First-principles data

Within r²SCAN+SOC, gamma-manganese selenide (remark: not the ground state) is found to have a net magnetization of 2.5 μ_B/atom.